{"formula": "BaLaNO", "sg": "R3m", "case": "neutral Ba-on-La antisite, 28-atom cell", "xc": "r2SCAN meta-GGA", "total spin magnetic moment of the cell [μB]": 1, "maximum spin magnetic moment on a single atom [μB]": 0.174}
{"formula": "MgIn2GeO6", "sg": "R3", "case": "neutral Mg vacancy, 40-atom cell", "xc": "DFT-LDA", "total spin magnetic moment of the cell [μB]": 2, "maximum spin magnetic moment on a single atom [μB]": 0.252}
{"formula": "C2I3N2Rb", "sg": "Pmmn", "case": "tellurium on the iodine site (1-fold site), 1 of 12 replaced", "xc": "r2SCAN+rVV10", "total spin magnetic moment of the cell [μB]": 1, "maximum spin magnetic moment on a single atom [μB]": 0.194}
{"formula": "Hf2O9Pb3Ti", "sg": "P3m1", "case": "antimony on the hafnium site (site 1 of 2), 1 of 4 replaced", "xc": "r2SCAN meta-GGA", "total spin magnetic moment of the cell [μB]": 1.001, "maximum spin magnetic moment on a single atom [μB]": 0.260}
{"formula": "rutile O2Sn", "sg": "P42/mnm", "case": "ruthenium on the tin site, 1 of 8 replaced", "xc": "BEEF-vdW", "total spin magnetic moment of the cell [μB]": 2, "maximum spin magnetic moment on a single atom [μB]": 1.444}
{"formula": "AlCrFeHf", "sg": "F-43m", "case": "neutral vacancy on the hafnium sublattice, 32-atom host supercell", "xc": "SCAN+rVV10", "remark": "doubtful", "total spin magnetic moment of the cell [μB]": 22, "maximum spin magnetic moment on a single atom [μB]": 3.544}
{"formula": "H2MnO5P", "sg": "C2/c", "case": "nitrogen on the oxygen site (next to 1 P), 1 of 20 replaced", "xc": "DFT (PBEsol)", "remark": "not the ground state", "total spin magnetic moment of the cell [μB]": 15, "maximum spin magnetic moment on a single atom [μB]": 3.321}
{"formula": "AlInN6Sc4", "sg": "P3m1", "case": "mercury on the indium site, 1 of 4 replaced", "xc": "EV93", "remark": "doubtful", "total spin magnetic moment of the cell [μB]": 0.322, "maximum spin magnetic moment on a single atom [μB]": 0.030}
{"formula": "PSYZn", "case": "neutral antisite phosphorus on the sulfur sublattice in a sheet, 32-atom host supercell", "xc": "GAM", "total spin magnetic moment of the cell [μB]": 1}
{"formula": "FIrS", "sg": "R3m", "case": "iodine on the sulfur site, 1 of 16 replaced", "xc": "TASK", "total spin magnetic moment of the cell [μB]": 0.994, "maximum spin magnetic moment on a single atom [μB]": 0.195}
{"formula": "O4Sn3", "sg": "P21/c", "case": "cobalt on the tin site (6-fold site), 1 of 12 replaced", "xc": "r2SCAN meta-GGA", "remark": "doubtful: the moment doesn't fit the electron count, so bands are partly filled on this k-mesh", "total spin magnetic moment of the cell [μB]": 4.035, "maximum spin magnetic moment on a single atom [μB]": 3.046}
{"formula": "O12Pb3SrTi4", "sg": "Amm2", "case": "antimony on the lead site (site 1 of 3), 1 of 6 replaced", "xc": "AK13", "total spin magnetic moment of the cell [μB]": 0.992, "maximum spin magnetic moment on a single atom [μB]": 0.255}
{"formula": "Al3AsGaP3", "sg": "Amm2", "case": "neutral antisite gallium on the arsenic sublattice, 32-atom host supercell", "xc": "DFT-LDA", "remark": "doubtful: the moment doesn't fit the electron count, so bands are partly filled on this k-mesh", "total spin magnetic moment of the cell [μB]": 0.581, "maximum spin magnetic moment on a single atom [μB]": 0.072}
{"formula": "powellite (CaMoO4)", "case": "lutetium on the molybdenum site, x_Lu = 12.5%", "xc": "SOGGA11", "total spin magnetic moment of the cell [μB]": 3, "maximum spin magnetic moment on a single atom [μB]": 0.495}
{"formula": "Br2Cl2W", "sg": "Immm", "case": "neutral vacancy on the bromine sublattice (site 1 of 2), 30-atom host supercell", "xc": "r2SCAN meta-GGA", "remark": "doubtful", "total spin magnetic moment of the cell [μB]": 0.997, "maximum spin magnetic moment on a single atom [μB]": 0.192}
{"formula": "La2N6P2Sr", "sg": "P-1", "case": "neutral vacancy on the phosphorus sublattice, 33-atom host supercell", "xc": "vdW-DF-C09", "total spin magnetic moment of the cell [μB]": 1, "maximum spin magnetic moment on a single atom [μB]": 0.344}